First-principles data

HSE06 gives Ge5SiV2W (P1, No. 1) a formation energy per atom of -0.14 eV/atom.
BEEF-vdW gives GeRu2 (Pnma, No. 62) a formation energy per atom of -0.09 eV/atom.
r2SCAN gives CdHg6S4SeTe2 (Cm, No. 8) a formation energy per atom of -0.28 eV/atom.
TPSS predicts that tetragonal cesium perrhenate (I4_1/amd, No. 141) (remark: doubtful: it includes the strain energy of another functional's geometry) has a formation energy per atom of -1.79 eV/atom. As measured, CsReO4 (Pnma) has a formation enthalpy of -1076 kJ/mol (298 K).
LDA predicts that LaCoGe2 (Cmcm) (remark: doubtful: it includes the strain energy of another functional's geometry) has a formation energy per atom of -0.67 eV/atom.
PBEsol gives TiMoVO6 (P42nm) a formation energy per atom of -2.47 eV/atom.
rev-vdW-DF2 predicts that Al3Ga2InN12Sc6 (P-1, No. 2) (remark: doubtful: the cell isn't fully relaxed) has a formation energy per atom of -1.39 eV/atom.
r2SCAN gives CaAuAs (P63mc) (remark: doubtful) a formation energy per atom of -1.00 eV/atom.
LDA gives Ag3Te (P6_3/mmc, No. 194) (remark: doubtful: it includes the strain energy of another functional's geometry) a formation energy per atom of 0.10 eV/atom.
r2SCAN gives LaAgSb2 (P4/nmm) a formation energy per atom of -0.86 eV/atom.
MS-PBEl gives CaIn2Ni2 (C2/m, No. 12) (remark: doubtful: it includes the strain energy of another functional's geometry) a formation energy per atom of -0.25 eV/atom.
rev-vdW-DF2 predicts that Ge6Ta2W (C222, No. 21) (remark: doubtful: it includes the strain energy of another functional's geometry) has a formation energy per atom of 0.00 eV/atom.